Calculated properties

crystal, symmetry, system, functional, remark, Seebeck coefficient S at T = 900 K and doping concentration 1e+18 cm⁻³ [uV/K], Seebeck coefficient S at T = 900 K and doping concentration 1e+19 cm⁻³ [uV/K], Seebeck coefficient S at T = 900 K and doping concentration 1e+20 cm⁻³ [uV/K], Seebeck coefficient S at T = 900 K and doping concentration 1e+21 cm⁻³ [uV/K]
CdZn2O3, Cc, holes, r2SCAN + spin-orbit coupling, "The undoped crystal's own electrons and holes change the coefficient by 10 μV/K or more up to 10¹⁸ per cm³ at 600 K and up to 10¹⁹ at 900 K, and the second set's often at heavier doping and lower temperature too. Those values, of which some even have their sign reversed, hang on the gap, and on giving electrons and holes the same relaxation time. r2SCAN usually makes a gap too narrow. HSE06 gives these bands a gap of 1.72 eV", -204, 282, 408, 220